Relaxed structures from a DFT study of a free-standing (111) film of 2 cation layers cut from polar orthorhombic (Pca21) ZrO2; polar axis c, with 1 × (OH⁻ added on the positive face and H⁺ added on the negative face) per 46 Å² cell

They can include metastable forms, forms that only their symmetry keeps from distorting, and reference structures, such as a clean host or a free molecule. Many lattices were held, and may come from another functional. Learned potentials proposed many of the starting structures, and made any amorphous part.

A film (2 H, 17 O and 8 Zr atoms), relaxed in r2SCAN+rVV10:
27
Lattice="7.1749 0 0 3.5716 6.3778 0 0 0 21.2" pbc="T T F"
H 8.733 3.735 7.009
O 8.161 3.315 7.659
O 1.013 0.05 8.239
O 8.838 5.853 8.353
O 3.644 2.571 8.484
Zr 1.751 1.721 9.087
Zr 3.484 4.969 9.069
Zr 5.11 1.38 9.326
Zr 7.35 4.565 9.327
O 6.853 2.465 9.437
O 3.358 0.213 9.861
O 5.208 4.42 10.046
O 9.124 3.774 10.092
O 10.09 6.345 10.52
O 1.613 1.469 11.201
O 4.554 2.003 11.232
O 7.287 4.643 11.531
Zr 5.36 3.766 11.993
Zr 3.439 0.358 12.072
Zr 8.798 3.279 12.121
Zr 7.028 0.279 12.392
O 3.349 4.312 12.466
O 6.88 2.429 12.805
O 5.315 5.751 12.823
O 5.153 0.041 13.081
O 2.657 1.877 13.474
H 3.207 2.198 14.191
